Simulation summary

Formula  Space group  Theory  Result
rhombohedral YMg₂Au₄Al  No. 166  DFT-r2SCAN  mean atoms-in-molecules (AIM) charge on Y 1.82 e; mean atoms-in-molecules (AIM) charge on Mg 1.60 e; mean atoms-in-molecules (AIM) charge on Au -1.67 e; mean atoms-in-molecules (AIM) charge on Al 1.69 e
orthorhombic Ba₂BiInS₅  No. 36  r²SCAN+rVV10  mean atoms-in-molecules (AIM) charge on Ba 1.50 e; mean atoms-in-molecules (AIM) charge on Bi 1.33 e; mean atoms-in-molecules (AIM) charge on In 1.29 e; mean atoms-in-molecules (AIM) charge on S -1.12 e